| Crystal | Space group | System | Theory | Remark | Result |
|---|---|---|---|---|---|
| HfTa$_2$Mn$_3$ | P4/mmm, #123 | - | DFT-PBEsol | - | magnetization M 0.04 Bohr magnetons per atom |
| Pd$_7$B$_3$ | P6$_3$mc, #186 | - | DFT-PBEsol | - | N(E) within ~0.4 eV of E$_F$ 0.343 states/eV per atom |
| FePt2 | P-62m | (10-10) surface, 12.7 Å film | DFT (r2SCAN) | - | E$_{surf}$ 1.89 J m-2 |
| CaYCu$_2$Ge$_2$(11$\bar{2}$0) slab | P$\bar{3}$m1, #164 | 8.4 Å thick film | HISS | - | work function φ 4.09 eV |
| MgCd$_2$Zn$_5$O$_8$ | Pm, #6 | - | DFT (LDA) | doubtful: it includes the strain energy of another functional's geometry | formation energy referenced to the Pm phases of Mg$_3$Zn$_5$O$_8$ and Cd$_3$Zn$_5$O$_8$ -6.609 meV/atom |
| Ta$_6$CuPd$_3$ | Amm2, #38 | - | EAM (force field) | - | mean atomic volume 17.0 Å3/atom |
| MgLaRu$_2$Ge$_2$ | P4mm, #99 | neutral Ge-on-Ru antisite defect, 24-atom supercell, elemental reference states | PET-OMat-S (machine-learned potential) | - | formation enthalpy 1.64 eV |
| Cd8S6TeSe | Pm | - | PBE0 | - | calculated electronic band gap 1.68 eV |
| Cs3PtH5 | P4/mbm | Li substituting for Pt, 1 in 4 | SevenNet-0+D3(BJ) (machine-learned potential) | - | energy of substitution 1.79 eV |
| Zr$_3$Fe$_2$Ir(110) slab | P4/mmm, #123 | 9.0 Å thick film | HISS | doubtful: it includes the strain energy of another functional's geometry | E$_{surf}$ 1.33 J m-2 |
| SrMgZnCuSi$_2$ | C2/m, #12 | - | hybrid DFT (HSE06) | - | formation enthalpy -0.25 eV/atom |
| Sc$_2$ZrGa$_2$ | P4/mbm, #127 | Si atom occupying a Ga lattice site, on 1 of 12 sublattice sites | DFT (r2SCAN) | - | N(E) within ~0.4 eV of E$_F$ 1.040 states/eV per atom |